We ran DFT (PBEsol) on SrMgLa2 (Pmm2) and found that its ν_VRH is 0.292, its longitudinal wave velocity of the polycrystalline aggregate is 2.824 km s⁻¹, its transverse sound velocity vt of the polycrystalline aggregate is 1.531 km s⁻¹ and its elastic Debye temperature θD is 155.9 K.
When MgY3O (Pm-3m) is calculated with r2SCAN meta-GGA, the ν_VRH is 0.211, the longitudinal wave velocity of the polycrystalline aggregate is 5.664 km s⁻¹, the transverse sound velocity vt of the polycrystalline aggregate is 3.429 km s⁻¹ and the elastic Debye temperature θD is 399.1 K.
When zinc-blende AlAs (F-43m) (P = 1.5 GPa) is calculated with DFT (PBEsol), the ν_VRH is 0.285, the longitudinal wave velocity of the polycrystalline aggregate is 5.904 km s⁻¹, the transverse sound velocity vt of the polycrystalline aggregate is 3.237 km s⁻¹ and the elastic Debye temperature θD is 380.8 K. When AlAs (F-43m) at ambient pressure is measured, the longitudinal speed of sound is 5.7 km/s (approximate, derived from GaAs/AlAs superlattice line frequencies with elastic model, along growth axis, Raman folded acoustic phonons) and the Debye temperature is 416 K (single crystal). When AlAs (zincblende, F-43m) at ambient pressure is measured, the Poisson's ratio is 0.3.
We ran DFT (PBEsol) on LiTiRhSn (F-43m) and found that its ν_VRH is 0.295, its longitudinal wave velocity of the polycrystalline aggregate is 5.501 km s⁻¹, its transverse sound velocity vt of the polycrystalline aggregate is 2.969 km s⁻¹ and its elastic Debye temperature θD is 399.5 K.
When V6RhGa (Pm-3) is calculated with HSE06 hybrid DFT, the ν_VRH is 0.324, the longitudinal wave velocity of the polycrystalline aggregate is 6.692 km s⁻¹, the transverse sound velocity vt of the polycrystalline aggregate is 3.415 km s⁻¹ and the elastic Debye temperature θD is 482.3 K.
We ran DFT (PBEsol) on LaY2Cd (Pmm2) and found that its ν_VRH is 0.274, its longitudinal wave velocity of the polycrystalline aggregate is 3.450 km s⁻¹, its transverse sound velocity vt of the polycrystalline aggregate is 1.926 km s⁻¹ and its elastic Debye temperature θD is 208.2 K.
When Cr2FePd2 (Cmcm) is calculated with DFT (PBEsol), the ν_VRH is 0.359, the longitudinal wave velocity of the polycrystalline aggregate is 5.386 km s⁻¹, the transverse sound velocity vt of the polycrystalline aggregate is 2.525 km s⁻¹ and the elastic Debye temperature θD is 363.1 K.
We ran DFT (PBEsol) on AlCoRuNi (Pmmm) and found that its ν_VRH is 0.318, its longitudinal wave velocity of the polycrystalline aggregate is 6.279 km s⁻¹, its transverse sound velocity vt of the polycrystalline aggregate is 3.244 km s⁻¹ and its elastic Debye temperature θD is 472.8 K.